DFT results

| formula | case | method | remark | result |
|---|---|---|---|---|
| hydroxylated alpha-phase Al2O3 (0001) with 15.3 × 10¹⁴ bridging OH groups per cm² | Al atom (in CH3AlClO3; bonded to O and Cl, and to 3 O of the surface) of the adsorbed product of the step O-AlMeCl* + O3 → O-AlCl(OOOMe)* (earlier: AlMe2Cl monomer binds at O-H and loses Me as CH4), surface coverage 0.73 nm⁻² | r2SCAN ΔSCF on r2SCAN+rVV10 geometries | its lab check passed, but had no case like this; the product may have lower forms | core-level Al 2p3/2 binding-energy shift (relative to the substrate's own line) 0.92 eV; initial-state part of the Al 2p3/2 shift (relative to the substrate's own line) 0.72 eV; final-state (screening) part of the Al 2p3/2 shift (relative to the substrate's own line) 0.20 eV |
| bare AlN(10-10) | surface Al atom (bonded to 3 N, and to B of the adsorbate; level with the adsorbate-free surface's top heavy atom) beside reacted B2H6 (rearranged), coverage 1.08 per nm² | HSE06 ΔSCF on r2SCAN+rVV10 geometries | its lab check passed, but had no case like this; other products may be lower | core-level Al 2p3/2 binding-energy shift (relative to the substrate's own line) 1.46 eV |